Within r2SCAN meta-GGA, the (0 1 0) LaNi3In6 surface (Pmmn, no. 59) (terminated by Ni over half a plane of In, half a plane of In and LaNiIn2) is found to have an outer atoms move out from slab middle (Ni) of -2.59 Å.

Within r2SCAN meta-GGA, the (0 1 0) wolframite-type scandium orthotantalate surface (terminated by 2 O over Sc) is found to have an outer atoms move out from slab middle (O) of 0.02 Å.